TiN (B1) Σ3(77-5)/(-1 -1 11)[1-10] ATGB by DFT (PBEsol) (remark: not checked against measurements) -> grain boundary energy 2.634 J/m²
ferroelectric LiTaO3, As interstitial by DD-RSH-CAM (remark: a lower state may be missing; this method missed its lab check) -> transition level above valence band (-1/-3) 5.45 eV, transition level below conduction band (-1/-3) 1.17 eV
Si44N62H26 supercell representing amorphous SiN:H with 20 at% H, one Xe atom, at the bottleneck of one cell, in a ring of 7 Si and 7 N atoms, centered 1.71 Å from the nearest atom of the unperturbed glass, shortest contact Xe–H 2.51 Å by transition-state theory on r2SCAN+rVV10 (remark: not checked against measurements; the glass is a bond-switching model; bonds of the glass change; uncertain by an order of magnitude or more; a real film may be far more permeable) -> log10 of the permeability in mol/(m s Pa) (that cell's, dilute gas, 25 °C) -115.3, log10 of the permeability in mol/(m s Pa) (that cell's, dilute gas, 200 °C) -78.2, log10 of the permeability in mol/(m s Pa) (that cell's, dilute gas, 400 °C) -59.3
hexagonal Al1 C1 Ti2 [P63/mmc], Mo diffusing by the vacancy mechanism, occupying the Al lattice site, associated with a missing Al atom by optB86b-vdW on r2SCAN geometries (remark: the same calculation in r2SCAN missed its lab check; an upper bound) -> activation energy of diffusion at a fixed vacancy concentration 0.71 eV